Calculated properties

revTPSS run on scheelite-type CaMoO4 in I41/a, (001) surface, 11.3 Å film (remark: doubtful: it includes the strain energy of another functional's geometry) finished: surface energy = 0.42 J/m²
r2SCAN run on Ag₃BiSe₄ in Pmn2₁ finished: lattice constant a = 8.525 Å, lattice constant b = 7.492 Å, lattice constant c = 7.090 Å
PBEsol run on Al4PSb3 in R3m, neutral Sb vacancy (site 3 of 3), 32-atom cell, from the pure elements finished: formation energy = 3.27 eV
BEEF-vdW run on Fe₄Ni(10-11) slab in R-3m, d_slab = 4.2 Å (remark: doubtful: it includes the strain energy of another functional's geometry) finished: surface energy = 2.23 J/m²
PBEsol run on Zr₂GaC in R3m finished: bulk modulus = 134 GPa
HSE06 run on Sc₃Ni₄Ge₂Si₂ in Immm, copper-on-nickel substitution (CuNi), 12.5% Cu-doped finished: density of states within about 0.4 eV of the Fermi level = 0.316 states/eV per atom
r2SCAN+rVV10 run on LaZrNi₂Ge₂ in P-3m1 finished: density of states within about 0.2 eV of the Fermi level = 0.513 states/eV per atom
PBEsol run on Tl₄In₃GaC₆ in Pm finished: density of states within about 0.4 eV of the Fermi level = 0.152 states/eV per atom